[transition-state theory on rev-vdW-DF2//r²SCAN+rVV10] dehydrated a-SiO₂ (1.4 free OH nm⁻², strained and exposed Si), reaction Mo(PhEt)2 → Mo(PhEt)* + PhEt (with further changes of bonds; Mo(PhEt)2 = bis(ethylbenzene)molybdenum), 1.45 nm² periodic slab, gas held at 10 Pa (remark: this method missed its lab check on sticking probabilities; a lower path may exist; a spin crossing wasn't calculated; one patch of a glass that a learned potential made; other bonds change too; the path was followed in a higher electronic state; the saddle may be that of another motion; the slab has a lower form): Arrhenius activation energy for reaction from the adsorbed state (250 °C) = 1.17 eV, log10[k(250 °C)/s⁻¹] for the adsorbed precursor state reacting = 2.6, log kb (base 10, backward reaction, s⁻¹) at 250 °C = 4.3, lg of the reactive collision probability at the surface at 250 °C = -8.7
[transition-state theory on r²SCAN+rVV10] bare Ru(0001), reaction [C4H9Si]H* + Ru(EtCp)2 → [C4H9Si]Ru(EtCp)* + EtCpH (Ru(EtCp)2 = bis(ethylcyclopentadienyl)ruthenium) at a full inhibitor layer of butylsilane (bound by SiH3(nBu) → SiC4H10* + H2; 6.3 per nm²), less one molecule per cell,, 1.57 nm² cell, gas at 10 Pa (remark: not checked against measurements; from a constrained structure, not a true saddle; the final products' energy is unknown; the reference layer relaxed to a lower form; with estimated vibrations): lg(r_net / s⁻¹) per site, competing pathways excluded, T = 150 °C = -95.1, lg(r_net / s⁻¹) per site, competing pathways excluded, T = 250 °C = -77.3, lg(r_net / s⁻¹) per site, competing pathways excluded, T = 350 °C = -65.1